r2SCAN on HSE06 geometries run on monoclinic zirconia, Fe_Zr, charge +1, spin 5/2, about C1 symmetry, nucleus: O with 1 Fe at 1.87 Å and 2 Zr at 2.11 Å, 1.87 Å from the atom with the most spin finished: quadrupole coupling eQVzz/h of ¹⁷O = -4.44 MHz, net spin on the atom (in its Voronoi cell) = 0.050 electrons
B2GP-PLYP-D3(BJ)//ωB97X-D3(BJ) run on the gas-phase ion-pair formation e⁻ + PhNMe2 → Ph⁺ + NMe2⁻ + e⁻, parent molecule: N,N-dimethylaniline (remark: not checked against measurements) finished: thermochemical threshold energy at 0 K = 11.69 eV
r2SCAN+rVV10//rev-vdW-DF2 run on decomposition of adsorbed Al(N(CH₃)₂)3Br to adsorbed Al(N(CH₃)₂)2Br and adsorbed N(CH₃)₂ on Al₃Ti(110) with Al termination (remark: the same calculation in rev-vdW-DF2 missed its lab check) finished: activation barrier from the adsorbed reactant = 0.48 eV
LDA run on P42/nmc-phase ZrO₂ whose cation sites are 3.12% Ca and whose O sites are 1.56% vacant, the vacancies compensating the dopant, fully relaxed Zr₃₁CaO₆₃ supercell, one special quasi-random structure (remark: the same calculation in r2SCAN+rVV10 missed its lab check) finished: energy relative to the polar Pca21 phase = -4.3 meV per formula unit
B2GP-PLYP-D3(BJ)//ωB97X-D3(BJ) run on the gas-phase ion-pair formation e⁻ + Te(OH)(OMe) → Te(OMe)⁺ + OH⁻ + e⁻ (remark: not checked against measurements) finished: thermochemical threshold energy at 0 K = 9.31 eV
B3LYP-D4/C-PCM run on second intermediate in the aqueous cleavage of the Ge-O bond of GeF3-OSiH3 (a cluster model of SiGe's oxide) by HF with H3O⁺, 3 further explicit waters, etchant at 1 mol/L, its parts already together, associative path; at this point: adduct finished: Ge-O distance (bond to the leaving group) = 1.847 Å
r2SCAN run on InGaZnO₄ in the amorphous state, O atom (bonded to 1 In and 2 Ga; 2.32 Å from the defect) at interstitial H (charge +1; as a hydroxyl; nearest metals Zn at 2.5 Å, Ga at 2.5 Å, In at 2.6 Å, In at 3.4 Å and In at 3.4 Å) (remark: not checked against measurements; a learned potential made the glass; without the cell's charged background, about 0.2 eV higher per unit of positive charge; with the core hole its sign may differ) finished: initial-state O 1s binding-energy shift (relative to its element's mean in the defect-free film) = 0.30 eV, initial-state O 1s binding-energy shift (relative to the same atom without the defect) = 0.30 eV
RPBE on r2SCAN+rVV10 geometries run on Li/1H-WS₂ free-standing monolayer with one S2 double vacancy, both S atoms of a column removed (one Li atom) (remark: the same calculation in r2SCAN+rVV10 missed its lab check) finished: binding energy (at its deepest site, against the free atom, positive if bound) = 1.95 eV, energy relative to an adatom on the pristine sheet (at its deepest site) = -1.01 eV
transition-state theory on rev-vdW-DF2//r2SCAN+rVV10 run on Ru (0001), bare, reaction HfCp(NMe2)3 → C11H22HfN3* + H* (by C-H scission; HfCp(NMe2)3 = (cyclopentadienyl)tris(dimethylamido)hafnium) at a full inhibitor layer of N,N-dimethylaniline (bound by PhNMe2 → C8H10N* + ½ H2; 1.9 per nm²), less one molecule per cell,, 1.57 nm² surface unit cell, gas-phase pressure of 10 Pa (remark: not checked against measurements; assumes that the H is carried off; with estimated vibrations) finished: log10 of the net rate per site in s⁻¹, ignoring competing reactions (150 °C) = 4.1, log10 of the net rate per site in s⁻¹, ignoring competing reactions (250 °C) = 3.9, log10 of the net rate per site in s⁻¹, ignoring competing reactions (350 °C) = 2.6
HSE06 at r2SCAN's lattice run on silicon, In_Si–Hᵢ pair, net charge 0, C1 with pseudo-Cs symmetry finished: bond length H-Si (at the defect, 64-site cell, one k-point) = 1.490 Å
scalar-relativistic MP2 run on Cr + Fe system (two neutral atoms in free space), lowest-energy state found, with respect to the isolated atoms (remark: not checked against measurements; less sure, as one determinant describes the pair poorly; far from CCSD(T), as second order isn't enough) finished: interaction energy (1.1 Å apart) = 22.32 eV, interaction energy (1.2 Å apart) = 6.847 eV, interaction energy (1.3 Å apart) = -0.048 eV, interaction energy (1.4 Å apart) = -1.907 eV, interaction energy (1.5 Å apart) = -3.796 eV, interaction energy (1.6 Å apart) = -6.433 eV
rev-vdW-DF2//r2SCAN+rVV10 run on α-cristobalite SiO₂(101) surface with a single-silanol density of 4.9 nm⁻², reaction O-SiH2(NHtBu)* + NH3 → O-SiH2(NH2)* + tBuNH2 (co-reactant's ligand exchange; following O-H* + SiH2(NHtBu)2 → O-SiH2(NHtBu)* + tBuNH2; the grafted Si is bonded to one O of the surface), A = 1.63 nm² per surface cell (remark: not checked against measurements) finished: adsorption energy before reaction (negative if bound) = -0.65 eV, reaction energy (from the separated reactants to the separated products) = 0.43 eV, reaction energy (from the separated reactants to the separated products, at the best site found) = 0.14 eV
transition-state theory on optB88-vdW//r2SCAN+rVV10 (no better than guessing on published processes) run on adsorbate-free TiN(100) paired with non-crystalline SiO₂ bearing 4.1 OH per square nanometre, initial uptake of tricarbonyl(trimethylenemethane)ruthenium after the inhibitor 1,2,4-triazole (100 Pa; a full layer wherever it stays), precursor gas at 10 Pa (remark: r2SCAN+rVV10 missed its lab check on sticking probabilities; first steps on ideal surfaces, not a film's selectivity; one patch of a glass that a learned potential made; the reference surface relaxed to a lower form; the slab has a lower form; this approach missed its lab check on selectivity; uptake on TiN(100) may be too low) finished: log10 of the uptake rate on TiN(100) over that on SiO2 (150 °C) = -6.9
scalar-relativistic r2SCAN run on an isolated pair of neutral Sr and La atoms, lowest electronic state found, head-on collision, by centre-of-mass energy (remark: not checked against measurements) finished: distance of closest approach (at 300 eV) = 0.969 Å, distance of closest approach (at 1000 eV) = 0.702 Å, distance of closest approach (at 3000 eV) = 0.4995 Å
r2SCAN+rVV10 run on (0001) surface of β-Si₃N₄ with 6.0 NH₂ nm⁻² and 6.0 NH nm⁻², etch step (*N)2(*NH)SiF + COF2(g) → (*N)2SiF2 + *NH(COF) (COF2 breaking the Si-N back bond (to *NH)), surface area of 1.50 nm² per cell (remark: not checked against measurements) finished: adsorption energy before reaction (negative if bound) = -0.37 eV, reaction energy (from the separated reactants to the product) = 1.54 eV
PBEsol ΔSCF on r2SCAN+rVV10 geometries run on hydroxyl-covered (0001) face of alpha-Al₂O₃ bearing 15.3 bridged OH groups per square nanometre, C atom (in CH3Al; bonded to 3 H and Al) of the adsorbed product of the step O-H* + O-AlMe2* → (O)2AlMe* + CH4 (earlier: AlMe3 monomer binds at O-H and loses Me as CH4), surface concentration Γ = 0.73 nm⁻² (remark: its lab check passed, but had no case like this; the product may have lower forms) finished: core-level C 1s binding energy (from the vacuum level of the adsorbate-free surface, calibrated to one measured line) = 288.20 eV
r2SCAN run on a-InGaZnO (In:Ga:Zn = 4:2:3), O atom (bonded to 1 Ga and 2 Zn; 2.89 Å from the defect) at interstitial H (charge -1; as a hydroxyl; nearest metals Zn at 2.3 Å, Ga at 2.5 Å, Zn at 2.6 Å, In at 2.8 Å and Zn at 2.9 Å) (remark: such values missed their lab check; a learned potential made the glass; it may ionize in a larger cell; metals trap two of the electrons, and in HSE06 such forms are almost never as stable as charge +1; includes a lasting rearrangement of the glass; the sign means little, as η is near 1) finished: quadrupole coupling C_Q of ¹⁷O = 4.39 MHz, field-gradient asymmetry η = 0.98
transition-state theory on PBE0-D3(BJ) run on gas-phase reaction Ge(NEt2)4 → GeH(NEt2)3 + EtN=CHMe (remark: not checked against measurements) finished: log10 of the high-pressure rate constant in s⁻¹ (200 °C) = -18.2, log10 of the high-pressure rate constant in s⁻¹ (300 °C) = -12.6, log10 of the high-pressure rate constant in s⁻¹ (400 °C) = -8.8
PBE0-D3(BJ) run on gaseous CdI2 finished: dipole moment = 0.00 D, HOMO energy = -7.73 eV, computed HOMO-LUMO gap = 5.46 eV, zero-point energy = 3.1 kJ/mol, standard entropy at 298 K = 316 J/(mol K), harmonic wavenumber of the strongest infrared band = 266 cm-1
transition-state theory on optB88-vdW//r2SCAN+rVV10 run on W (110), bare, reaction HfCp(NMe2)3 → Hf(C5H5)(NMe2)2* + NMe2* (HfCp(NMe2)3 = (cyclopentadienyl)tris(dimethylamido)hafnium) at a full inhibitor layer of pyridine (bound by pyridine → C5H4N* + ½ H2; 4.7 per nm²), less one molecule per cell,, 1.48 nm² surface unit cell, gas-phase pressure of 10 Pa (remark: not checked against measurements; a structure isn't fully relaxed; from a constrained structure, not a true saddle; the inhibitors move aside, over an unknown barrier; with estimated vibrations) finished: log10 of the rate constant of the reaction from the adsorbed state in s⁻¹ (250 °C) = -24.2
CCSD(T)//ωB97X-D3(BJ) run on the gas-phase dissociative ionization e⁻ + InH2(OiPr) → InH2⁺ + OiPr + 2 e⁻ (remark: not checked against measurements) finished: thermochemical threshold energy at 0 K = 10.21 eV
ωB97M-V/SMD//B3LYP-D4 with no outer waters run on the aqueous conversion of [La(C6H5O7)(H2O)6] (tricapped trigonal prismatic, singlet, ligand bound by 3 carboxyl O, protonated at alcohol O) to [La(C6H5O7)(H2O)6] (tricapped trigonal prismatic, singlet, ligand bound by 1 alcohol OH and 2 carboxyl O, protonated at coordinated alcohol O), ligand, in any protonation state: citrate (remark: not checked against measurements) finished: standard Gibbs energy change at 25 °C = -7.8 kJ/mol
PBEsol on HSE06 geometries run on non-crystalline SiO₂ on the (2̄01) plane of beta-phase Ga₂O₃, mean line of the regular Ga atoms inside the β-Ga2O3 in a stack (remark: one small model of the interface) finished: standard deviation over atoms of the initial-state Ga 2p shift = 0.15 eV
PBEsol + Landauer transport run on bcc W(110) / one sheet of graphene / fcc Cu(111) junction, bottom-up order, 7:9:9 commensurate surface cells, strain magnitude ≤ 2.6%, twist of 6° then 0° between successive close-packed rows, sheet zigzag rows taken as its close-packed rows (remark: the same calculation in r2SCAN missed its lab check on sharp joins of pure metals; an idealized interface) finished: specific resistance = 4.60 fΩ m², mean electron reflection probability (incident from the lower W) = 80.6 %, mean electron reflection probability (incident from the upper Cu) = 84.2 %, Landauer conductance per area = 0.1790 ×10¹⁵ S/m²
rev-vdW-DF2 run on reaction Mo((CH3)3CN)(NH)* → Mo((CH3)3CNH)N* on Mo/N-terminated β-Mo2N(001) finished: N-H distance in the transition state (breaking bond) = 1.22 Å, N-H distance in the transition state (forming bond) = 1.45 Å, magnitude of the transition state's imaginary frequency (rigid slab) = 1285 cm-1, net Bader charge on the adsorbate in the transition state = -0.92 e, zero-point correction to the forward barrier = -0.13 eV
r2SCAN+rVV10 run on a single Ta adatom on bare AlN(10-10) (remark: this method missed its lab check on metal adatoms) finished: adsorption energy from the free atom (negative if bound) = -4.665 eV
rev-vdW-DF2 run on Ti(HN(CH3)2)(N(CH3)2)(NH2)Cp adsorbed on N/Ti-terminated TiN(100) finished: shortest bond from adsorbate Ti to surface N = 1.97 Å, shortest bond from adsorbate Ti to surface Ti = 2.95 Å, shortest bond from adsorbate N to surface Ti = 2.13 Å, longest Ti-N bond length within the adsorbate = 2.32 Å, longest C-N bond length within the adsorbate = 1.48 Å, longest Ti-C bond length within the adsorbate = 2.66 Å
r2SCAN ΔSCF on HSE06 geometries run on all-amorphous Al₂O₃-on-SiO₂ stack, Al atom (bonded to 4 O at 1.70 to 1.85 Å; 4.4 Å from the defect's centre; 1.2 Å into the amorphous Al2O3 from the interface) at interstitial H (charge +1; 0.4 Å into the amorphous Al2O3 from the interface) in a stack (remark: atoms' shifts narrowly missed their lab check; one small model of the interface; the frozen core made Al's shifts 12% off in test molecules) finished: core-level Al 2p binding-energy shift (relative to the same atom without the defect) = 0.42 eV
r2SCAN+rVV10 run on LaAlO₃ in the amorphous state, reaction La-O + H2O → La-OH + H-O of one molecule with one La-O bond, average of 3 typical bonds (remark: this method missed its lab check on reaction energies; a learned potential made the glass; the search is unsure in glasses with a metal; many such bonds gave no path; at some sites the attacked bond doesn't fully break; at some sites it includes a lasting rearrangement of the glass) finished: reaction energy (from the free gas and the empty glass, negative if favourable) = -0.38 eV
ωB97X-D3(BJ) run on gaseous HfF(NH3), name: amminefluorohafnium finished: Hf-F distance = 1.912 Å, Hf-N distance = 2.362 Å, F-Hf-N angle = 175 degrees
LDA run on h-BN-like AlN with 16.7% Sc substitution on the cation sublattice, layers constrained to be planar, epitaxially strained to the (0001) plane of the wurtzite phase at +3% biaxial strain, single Al₄₀Sc₈N₄₈ SQS (remark: not checked against measurements) finished: lattice constant a = 3.258 Å, lattice constant c = 4.260 Å
r2SCAN-D4//ωB97X-D3(BJ) run on dissociative electron attachment to gas-phase In(allyl) yielding allyl⁻ and In (remark: not checked against measurements; a structure keeps a stray imaginary mode) finished: thermochemical threshold energy at 0 K = 1.47 eV